DFT results

* NbOBr2, vanadium-on-niobium substitution in a sheet, 1 of 8 replaced: HISS+SOC VBM depth below vacuum 6.7 eV
* Pt3TeS4Se [R3], two-dimensional (2D) nanosheet, 1 ML: r2SCAN+rVV10 (remark: doubtful) VBM depth below vacuum 5.7 eV
* SnWMoS6, two-dimensional (2D) nanosheet: DFT-PBEsol VBM depth below vacuum 5.6 eV
* Sc2S2Te (010) surface [Immm], 5.1 Å thick film: EV93 VBM depth below vacuum 5.3 eV
* Rb2Te5 (001) surface [C2/m], 5.1 Å thick film: DFT (LDA) VBM depth below vacuum 3.6 eV
* CsYbI3 [Pnma], (001) surface, 8.3 Å film: DFT-HSE06 (remark: 4f levels left out) VBM depth below vacuum 6.9 eV
* CaAs2 [P21/m], (010) surface, 5.7 Å film: DFT-r2SCAN VBM depth below vacuum 3.8 eV
* Nb3ReSe8 [Cm], two-dimensional (2D) nanosheet, 1 ML: r2SCAN+D3(BJ) VBM depth below vacuum 5.5 eV
* GaAl4N5 [Immm], (001) surface, 14.4 Å film: DFT (LDA) VBM depth below vacuum 4.8 eV
* In4AlN2As3 (11-20) surface [R3m], 5.9 Å thick film: BLYP VBM depth below vacuum 4.5 eV
* BeAg2SnTe4 (100) surface [I-42m], 9.1 Å thick film: DFT-PBEsol VBM depth below vacuum 4.8 eV
* SrAgBiSe3 (010) surface [P2_1/m], 4.2 Å thick film: r2SCAN+D3(BJ) VBM depth below vacuum 5.3 eV
* TlCdInBr6, (11-20) film, about 10 Å thick, with Cl for the outermost Br: DFT-HSE06 VBM depth below vacuum 7.8 eV
* BiGaO3 (100) surface [Pnma], 8.4 Å thick film: SCAN+rVV10 VBM depth below vacuum 5.9 eV
* CdHg2Zn2Se5 (010) surface [Imm2], 6.3 Å thick film: DFT (LDA) VBM depth below vacuum 5.3 eV
* In2TeS, two-dimensional (2D) nanosheet: HSE12 (remark: doubtful) VBM depth below vacuum 6.3 eV